bare Ru(0001), reaction C6H15O3Si* + H2 → Si(nPr)(OMe)3 + H* at a full inhibitor layer of trimethoxy(propyl)silane (bound by Si(nPr)(OMe)3 → SiC6H15O3* + ½ H2; 1.9 per nm²), 1.57 nm² cell; RPBE//r²SCAN+rVV10 (remark: r2SCAN+rVV10 missed its lab check on layers' densities and losses; the reference surface relaxed to a lower form); energy of the adsorbed products relative to the separated reactants: -0.81 eV; ΔEr for non-interacting reactants going to non-interacting products: -2.16 eV; product desorption energy: -1.35 eV
the reaction Al(C2H5)(EtCp)* → Al(C2H5)* + (EtCp)* on Al/Co-terminated CoAl(110); rev-vdW-DF2 (remark: this method puts whole depositions too far uphill; the program warned about an electronic state); reaction energy at infinite separation of the adsorbed species: 0.10 eV